Simulation summary

1. InLaTeO6 in P-31c: HSE calculated E_gap 4.77 eV
2. Nb3CS3 in P21/m: r²SCAN calculated E_gap 0.00 eV
3. Ho2OsGe2 in C2/m: HSE (remark: 4f levels left out) calculated E_gap 0.00 eV
4. ScCu2Sb2O4Se2 in I4/mmm: r2SCAN+rVV10 calculated E_gap 0.00 eV
5. UCa2SrS6 in R3: r2SCAN+rVV10 calculated E_gap 1.32 eV
6. CsTlPu2Cl8 in P2/m: r2SCAN+rVV10 calculated E_gap 1.10 eV
7. Zn2GaO2N in Cmc21: r²SCAN calculated E_gap 1.57 eV
8. Sn3CrBr2Cl6 in C2/m: HSE calculated E_gap 2.31 eV
9. Sn2Co3La in P63/mmc: r²SCAN calculated E_gap 0.00 eV
10. BeRbAs in C2/m: HSE calculated E_gap 2.25 eV
11. SnSmF7 in P21/c: r²SCAN (remark: 4f levels left out) calculated E_gap 6.24 eV
12. TaPuO6 in C2/m: HSE calculated E_gap 2.24 eV